First-principles data

We ran optB88-vdW//rev-vdW-DF2 on the surface reaction CH$_{3}$CH$_{2}$I(ads) → C$_{2}$H$_{5}$(ads) + I(ads) on Ru(0001) precovered with 1.9 ethylcyclopentadienyl groups per nm² (1.59 nm² surface supercell) (remark: the same calculation in rev-vdW-DF2 missed its lab check on clean surfaces' barriers; further bonds break past the saddle) and found that its forward barrier E$_{a}$,fwd, referenced to the adsorbed reactant is 0.15 eV and its reverse activation barrier from the separately adsorbed products is 1.45 eV. We ran optB88-vdW//rev-vdW-DF2 on MoBr$_{4}$(a) → MoBr$_{3}$(a) + Br(a) on the Mo(110) surface with a preadsorbed hydrogen density of 10.7 atoms/nm² (1.12 nm² surface supercell) (remark: the same calculation in rev-vdW-DF2 missed its lab check on clean surfaces' barriers; it may split as it lands) and found that its forward barrier E$_{a}$,fwd, referenced to the adsorbed reactant is 0.63 eV. We ran RPBE//rev-vdW-DF2 on Al(CH$_{3}$)$_{2}$Cl* → Al(CH$_{3}$)$_{2}$* + Cl* on Al$_{3}$Ta(110), Al-terminated, 8.6 CH$_{3}$O nm⁻² precoverage (1.4 nm² surface supercell) (remark: an adsorbed state may be short-lived; the layer has a lower arrangement that the search missed; the saddle has no imaginary mode on a rigid slab; the surface itself rearranges; the layer rearranges into a higher form than its reference, and a lower one may exist; the reactant is unbound in this method, so this means little) and found that its forward barrier E$_{a}$,fwd, referenced to the adsorbed reactant is 3.81 eV. When the reaction Al(N(CH3)2)3* → Al(N(CH3)2)2* + N(CH3)2* on Al/Ni-terminated NiAl(110) precovered with 3.0 (Cp) per nm² (1.64 nm² surface supercell) is calculated with RPBE//rev-vdW-DF2 (remark: the layer rearranges into a higher form than its reference, and a lower one may exist; the reactant is unbound in this method, so this means little), the forward barrier E$_{a}$,fwd, referenced to the adsorbed reactant is 1.84 eV. When SiH$_{2}$I$_{2}$* scission to SiH$_{2}$I* + I* on Si-terminated NbSi$_{2}$ (10-12) precovered by 5.2 I nm⁻² (1.53 nm² surface supercell) is calculated with RPBE//rev-vdW-DF2 (remark: the surface itself rearranges; a lower path, on which other bonds change too, may exist; the reactant is unbound in this method, so this means little), the forward barrier E$_{a}$,fwd, referenced to the adsorbed reactant is 1.49 eV. We ran RPBE//rev-vdW-DF2 on the reaction Rh(EtCp)(chd)* → Rh(chd)* + (EtCp)* on Rh(100) (chd: 1,3-cyclohexadiene) (remark: the path may rise further; only an estimate, as no saddle converged; the reactant is unbound in this method, so this means little) and found that its forward barrier E$_{a}$,fwd, referenced to the adsorbed reactant is 0.23 eV. We ran RPBE//rev-vdW-DF2 on the reaction CH2C* → CHC* + H* on Al-terminated Al3Ti(110) precovered with 10.7 C per nm² (1.4 nm² cell) (remark: the surface itself rearranges; the layer rearranges into a lower form than its reference; the layer has a lower arrangement that the search missed; counts from the reactant's rearranged layer; may include a further rebuilding of the surface) and found that its forward barrier E$_{a}$,fwd, referenced to the adsorbed reactant is 0.71 eV. When the surface reaction SiBr$_{2}$Cl(a) → SiBr$_{2}$(a) + Cl(a) on the Si termination of HfSi(210) (unit cell axes b < c < a) is calculated with rev-vdW-DF2 (remark: this method missed its lab check), the forward barrier E$_{a}$,fwd, referenced to the adsorbed reactant is 0.16 eV. We ran RPBE//rev-vdW-DF2 on the reaction SiHCl3* → SiCl3* + H* on Ni/Si-terminated NiSi(111) precovered with 0.6 iPr-dad per nm² (1.54 nm² cell, iPr-dad: 1,4-diisopropyl-1,4-diazabutadiene) (remark: the reactant is unbound in this method, so this means little) and found that its forward barrier E$_{a}$,fwd, referenced to the adsorbed reactant is 0.47 eV. We ran rev-vdW-DF2 on the reaction CH3CH(CH3)NCCH3* → CH3C(CH3)NCCH3* + H* on Al/Cu-terminated θ-CuAl2(101) (remark: this method missed its lab check) and found that its forward barrier E$_{a}$,fwd, referenced to the adsorbed reactant is 1.37 eV. We ran RPBE//rev-vdW-DF2 on the reaction SiH4* → SiH3* + H* on Si-terminated tetragonal WSi2(112) precovered with 4.0 N(CH3)2 per nm² (1.24 nm² cell) (remark: the reactant is unbound in this method, so this means little) and found that its forward barrier E$_{a}$,fwd, referenced to the adsorbed reactant is 1.33 eV. When the surface reaction CHCN_ads → CH_ads + CN_ads at the Al/Ru-terminated (110) surface of RuAl is calculated with r2SCAN+rVV10//rev-vdW-DF2 (remark: the same calculation in rev-vdW-DF2 missed its lab check; the slab's lower magnetic state isn't used), the forward barrier E$_{a}$,fwd, referenced to the adsorbed reactant is 0.45 eV. We ran rev-vdW-DF2 on AlHF* → AlF* + H* on the Al-terminated Ni$_{2}$Al$_{3}$(10-11) surface (remark: this method missed its lab check) and found that its forward barrier E$_{a}$,fwd, referenced to the adsorbed reactant is 0.40 eV. When loss of one Cl from surface-bound AlCpCl2, with AlCpCl and Cl both left adsorbed, on Al/Rh-terminated RhAl(110) is calculated with RPBE//rev-vdW-DF2 (remark: an adsorbate's ring lies on the surface, and has nearly left its metal), the forward barrier E$_{a}$,fwd, referenced to the adsorbed reactant is 0.30 eV. When the reaction Ti(C6H6)* → Ti(cyclo[CCHCHCHCHCH])* + H* on Si/Ti-terminated C54-TiSi2(131) (axes a < b < c) is calculated with optB88-vdW//rev-vdW-DF2 (remark: the same calculation in rev-vdW-DF2 missed its lab check), the forward barrier E$_{a}$,fwd, referenced to the adsorbed reactant is 1.00 eV. We ran RPBE//rev-vdW-DF2 on the splitting of surface-bound ScI$_{3}$ into surface-bound ScI$_{2}$ and I on the Al/Sc-terminated (111) face of Al$_{3}$Sc already carrying 8.6 CH$_{3}$ adsorbates per square nanometer (1.16 nm² surface supercell) and found that its forward barrier E$_{a}$,fwd, referenced to the adsorbed reactant is 2.25 eV and its E$_{a}$,app (from the gas-phase reactant) is 1.77 eV. When the fragmentation of surface-bound SiH$_{3}$N(CH$_{3}$)$_{2}$ into N(CH$_{3}$)$_{2}$ and SiH$_{3}$ adsorbates on Si-terminated TaSi$_{2}$(10-12) after preadsorption of 7.9 × 10¹⁴ Cl atoms/cm² (1.53 nm² surface supercell) is calculated with optB88-vdW//rev-vdW-DF2 (remark: the same calculation in rev-vdW-DF2 missed its lab check on clean surfaces' barriers; the surface itself rearranges; the layer rearranges into a higher form than its reference, and a lower one may exist; an adsorbed state may be short-lived; it may split as it lands; the layer has a lower arrangement that the search missed; may include a further rebuilding of the surface), the forward barrier E$_{a}$,fwd, referenced to the adsorbed reactant is 0.65 eV. We ran optB88-vdW//rev-vdW-DF2 on the reaction CCC* → C2* + C* on Al-terminated D023-ZrAl3(110) (remark: the same calculation in rev-vdW-DF2 missed its lab check; the surface itself rearranges) and found that its forward barrier E$_{a}$,fwd, referenced to the adsorbed reactant is 2.13 eV. We ran RPBE//rev-vdW-DF2 on the reaction CH2N* → CH2* + N* on Si/Ti-terminated Ti5Si3(0001) (remark: the program warned about an electronic state) and found that its forward barrier E$_{a}$,fwd, referenced to the adsorbed reactant is 1.18 eV. We ran r2SCAN+rVV10//rev-vdW-DF2 on the H-transfer step from adsorbed CHCHCHCHCO to the Pt(111) surface, CHCHCHCHCO* → CCHCHCHCO* + H* (remark: the same calculation in rev-vdW-DF2 missed its lab check) and found that its forward barrier E$_{a}$,fwd, referenced to the adsorbed reactant is 0.48 eV. We ran RPBE//rev-vdW-DF2 on Ni(CH$_{2}$CHCH$_{2}$)$_{2}$* → Ni(CH$_{2}$CHCH$_{2}$)(CH$_{2}$CCH$_{2}$)* + H* on the Ni-terminated (100) surface of δ-Ni$_{2}$Si (b < a < c setting) with 6.7 CH$_{3}$/nm² preadsorbed (1.05 nm² surface supercell) (remark: the layer rearranges into a higher form than its reference, and a lower one may exist; the reactant is unbound in this method, so this means little) and found that its forward barrier E$_{a}$,fwd, referenced to the adsorbed reactant is 1.89 eV. We ran RPBE//rev-vdW-DF2 on the reaction Co(EtCp)* → Co* + (EtCp)* on Co/Si-terminated CoSi2(110) and found that its forward barrier E$_{a}$,fwd, referenced to the adsorbed reactant is 0.59 eV. When the reaction SiH3CH3* → CH3* + SiH3* on Si-terminated tetragonal MoSi2(112) precovered with 19.4 Mo per nm² (1.24 nm² cell) is calculated with RPBE//rev-vdW-DF2 (remark: an adsorbed state may be short-lived; it may split as it lands), the forward barrier E$_{a}$,fwd, referenced to the adsorbed reactant is 0.68 eV. We ran rev-vdW-DF2 on the reaction HfCp(NH)Cl3* → HfCpCl3* + NH* on Hf/N-terminated HfN(100) (remark: this method missed its lab check) and found that its forward barrier E$_{a}$,fwd, referenced to the adsorbed reactant is 2.03 eV.